MgPd$_4$Sn$_2$(0001) (#166), 7.2 Å film | r2SCAN+SOC | density of states within about 0.2 eV of the Fermi energy 0.430 states/eV per atom
MnFeSn$_4$(100) (#97), 6.5 Å film | DFT (PBEsol) | density of states within about 0.2 eV of the Fermi energy 0.666 states/eV per atom | spin polarization near E$_F$ -44.65 % | maximum site-projected spin moment 3.218 Bohr magnetons
La$_2$RuFeSi$_4$ (#38) | r2SCAN meta-GGA | density of states within about 0.2 eV of the Fermi energy 0.483 states/eV per atom | modulus of rigidity (Hill average) 74.84 GPa | modulus of elasticity (Hill average) 184.1 GPa | Poisson's ratio from the Hill-averaged bulk and shear moduli 0.230 | polycrystalline longitudinal sound velocity 5.921 km/s | aggregate shear-wave velocity V$_S$ 3.506 km/s
MoSi$_2$, thin (101)-oriented layer, about 12 Å thick | HSE06 hybrid DFT | density of states within about 0.2 eV of the Fermi energy 0.318 states/eV per atom
Si$_2$Te (#63), two-dimensional (2D) nanosheet, 3 layers | rVV10 | density of states within about 0.2 eV of the Fermi energy 0.157 states/eV per atom
Ca$_2$LaIr(110) (#62), 8.9 Å film | DFT (PBEsol) | density of states within about 0.2 eV of the Fermi energy 0.820 states/eV per atom
Mg$_2$Pd(100) (#140), 12.6 Å film | HISS (remark: doubtful) | density of states within about 0.2 eV of the Fermi energy 0.393 states/eV per atom
MnCo$_4$Al$_5$ (#123) | HISS | density of states within about 0.2 eV of the Fermi energy 0.253 states/eV per atom | spin polarization near E$_F$ -18.79 % | maximum site-projected spin moment 3.416 Bohr magnetons
AuAl(101) (#129), 8.8 Å film | rMS-RPBEl | density of states within about 0.2 eV of the Fermi energy 0.381 states/eV per atom
Ta$_2$Pt(001) (#139), 12.7 Å film | TM | density of states within about 0.2 eV of the Fermi energy 1.095 states/eV per atom
HfZrS$_2$Te$_2$ (#12), two-dimensional (2D) nanosheet, 2 layers | r2SCAN+SOC | density of states within about 0.2 eV of the Fermi energy 0.119 states/eV per atom
Nb$_5$Te$_4$(101) (#87), 6.8 Å film | DFT (PBEsol) | density of states within about 0.2 eV of the Fermi energy 0.669 states/eV per atom